First-principles data

Crystal  Symmetry  Method  Calculated direct gap E_g,dir [eV]  measured
BaSrBiSbO₆  R3, rhombohedral  r2SCAN  3.306  -
Ga₅P₃As₂  I4̄m2, tetragonal  PBE0  2.676  GaP0.6As0.4 (alloy, F-43m): smallest direct gap = 2.16 eV (polycrystal, 1e+17 carriers per cm³, 300 K, electroreflectance)